Calculated properties

formula	case	functional	remark	log10 of an upper bound on the rate constant in cm³ molecule⁻¹ s⁻¹ (100 °C, high-pressure limit)	log10 of an upper bound on the rate constant in cm³ molecule⁻¹ s⁻¹ (200 °C, high-pressure limit)	log10 of an upper bound on the rate constant in cm³ molecule⁻¹ s⁻¹ (300 °C, high-pressure limit)	log10 of an upper bound on the rate constant in cm³ molecule⁻¹ s⁻¹ (400 °C, high-pressure limit)
vapor-phase ligand metathesis of TaH2Cl3 with AlH3 giving TaH3Cl2 and AlH2Cl	-	collision-limit rate theory on CCSD(T)//ωB97X-D3(BJ)	not checked against measurements; no saddle was found, and the real rate may be far lower; the pair may be trapped as a complex	-9.4	-9.3	-9.3	-9.2
gas-phase formation of Sc(CH3S)Cl2 and HCl from ScCl3 and CH3SH by protonolysis	-	collision-limit rate theory on CCSD(T)//ωB97X-D3(BJ)	the same calculation in ωB97M-V missed its lab check on rates; no saddle was found, and the real rate may be far lower	-19.9	-17.8	-16.3	-15.3
the gas-phase protolysis Sn(CH3O)Cl + CH3OH → Sn(CH3O)2 + HCl	-	collision-limit rate theory on r²SCAN-D4//ωB97X-D3(BJ)	the same calculation in ωB97M-V missed its lab check on rates; no saddle was found, and the real rate may be far lower	-19.5	-17.5	-16.2	-15.3
TiCl4 + GeH3 → TiCl3 + GeH3Cl (abstraction, gas phase)	-	collision-limit rate theory on r²SCAN-D4//ωB97X-D3(BJ)	not checked against measurements; no saddle was found, and the real rate may be far lower	-9.6	-9.5	-9.5	-9.5
vapor-phase ligand metathesis of CuI with AlH(CH3)2 giving CuH and Al(CH3)2I	-	collision-limit rate theory on PBE0-D3(BJ)//ωB97X-D3(BJ)	not checked against measurements; no saddle was found, and the real rate may be far lower; the pair may be trapped as a complex	-10.1	-10.1	-10.0	-10.0
gas-phase formation of HfH4 and HI from HfH3I and H2 by protonolysis	-	collision-limit rate theory on CCSD(T)//ωB97X-D3(BJ)	the same calculation in ωB97M-V missed its lab check on rates; no saddle was found, and the real rate may be far lower	-36.7	-30.9	-27.1	-24.4
vapor-phase ligand metathesis of ReCl5 with AlH(CH3)2 giving ReHCl4 and Al(CH3)2Cl	-	collision theory for hard spheres 5 Å across	not checked against measurements; no saddle was found, and the real rate may be far lower	-9.5	-9.5	-9.4	-9.4
gas-phase oxidative addition Ru(cod)(CO)2 + Si2H6 → Ru(SiH3)2(cod)(CO)2	cod: 1,5-cyclooctadiene	collision theory for hard spheres 5 Å across	not checked against measurements; no saddle was found, and the real rate may be far lower; may be far slower at low pressure	-9.5	-9.5	-9.4	-9.4
the gas-phase abstraction Ru(dmbd)(CO)3 + F → Ru(CH3C(CH2)C(CH2)CH2)(CO)3 + HF	dmbd: 2,3-dimethylbutadiene	collision theory for hard spheres 5 Å across	not checked against measurements; no saddle was found, and the real rate may be far lower	-9.3	-9.2	-9.2	-9.2
gas-phase ligand exchange Zr(N(CH3)2)4 + Zn(C2H5)2 → Zr(N(CH3)2)3(C2H5) + Zn(N(CH3)2)(C2H5)	-	collision-limit rate theory on PW6B95-D3(BJ)//ωB97X-D3(BJ)	not checked against measurements; no saddle was found, and the real rate may be far lower	-18.7	-16.6	-15.1	-14.1
vapor-phase ligand metathesis of Sc(CH3)2Br with Al(CH3)3 giving Sc(CH3)3 and Al(CH3)2Br	-	collision-limit rate theory on PBE0-D3(BJ)//ωB97X-D3(BJ)	not checked against measurements; no saddle was found, and the real rate may be far lower; the pair may be trapped as a complex	-18.5	-16.4	-15.0	-14.0
gas-phase formation of Hf(NH2)3Cl and HCl from Hf(NH2)2Cl2 and NH3 by protonolysis	-	collision-limit rate theory on r²SCAN-D4//ωB97X-D3(BJ)	the same calculation in ωB97M-V missed its lab check on rates; no saddle was found, and the real rate may be far lower	-23.2	-20.2	-18.3	-16.9
the gas-phase ligand exchange MgCp2 + AlCl3 → MgCpCl + AlCpCl2	-	collision-limit rate theory on r²SCAN-D4//ωB97X-D3(BJ)	not checked against measurements; no saddle was found, and the real rate may be far lower; the pair may be trapped as a complex	-10.0	-9.8	-9.7	-9.6
gas-phase formation of Nb(NH2)4F and HF from Nb(NH2)3F2 and NH3 by protonolysis	-	collision-limit rate theory on r²SCAN-D4//ωB97X-D3(BJ)	the same calculation in ωB97M-V missed its lab check on rates; no saddle was found, and the real rate may be far lower	-24.6	-21.3	-19.2	-17.7
vapor-phase ligand metathesis of AlH2Cl with BH3 giving AlH3 and BH2Cl	-	collision-limit rate theory on ωB97M-V//ωB97X-D3(BJ)	not checked against measurements; no saddle was found, and the real rate may be far lower; the pair may be trapped as a complex	-18.3	-16.3	-15.1	-14.2
gas-phase formation of Al(CH3O)2F and HF from Al(CH3O)F2 and CH3OH by protonolysis	-	collision-limit rate theory on CCSD(T)//ωB97X-D3(BJ)	the same calculation in ωB97M-V missed its lab check on rates; no saddle was found, and the real rate may be far lower; the pair may be trapped as a complex	-16.6	-15.3	-14.4	-13.7
gas-phase formation of Hf(NH2)4 and HCl from Hf(NH2)3Cl and NH3 by protonolysis	-	collision-limit rate theory on CCSD(T)//ωB97X-D3(BJ)	the same calculation in ωB97M-V missed its lab check on rates; no saddle was found, and the real rate may be far lower	-24.1	-20.9	-18.7	-17.2
vapor-phase ligand metathesis of TaH3F2 with BH3 giving TaH4F and BH2F	-	collision-limit rate theory on ωB97M-V//ωB97X-D3(BJ)	not checked against measurements; no saddle was found, and the real rate may be far lower; the pair may be trapped as a complex	-19.2	-16.8	-15.2	-14.0
the gas-phase ligand exchange ScCp2Cl + SiH3N(CH3)2 → Sc(N(CH3)2)Cp2 + SiH3Cl	-	collision-limit rate theory on r²SCAN-D4//ωB97X-D3(BJ)	not checked against measurements; no saddle was found, and the real rate may be far lower	-23.5	-20.9	-19.2	-18.0
the gas-phase protolysis Hf(OH)F3 + H2O → Hf(OH)2F2 + HF	-	collision-limit rate theory on PBE0-D3(BJ)//ωB97X-D3(BJ)	the same calculation in ωB97M-V missed its lab check on rates; no saddle was found, and the real rate may be far lower	-15.5	-14.1	-13.1	-12.4
gas-phase formation of Sc(PH2)Cl2 and HCl from ScCl3 and PH3 by protonolysis	-	collision-limit rate theory on CCSD(T)//ωB97X-D3(BJ)	the same calculation in ωB97M-V missed its lab check on rates; no saddle was found, and the real rate may be far lower	-30.3	-25.6	-22.5	-20.4
gas-phase reaction ZnCl2 + (CH3)3CNH2 → Zn((CH3)3CNH)Cl + HCl	-	collision-limit rate theory on r²SCAN-D4//ωB97X-D3(BJ)	the same calculation in ωB97M-V missed its lab check on rates; no saddle was found, and the real rate may be far lower	-23.0	-20.1	-18.1	-16.8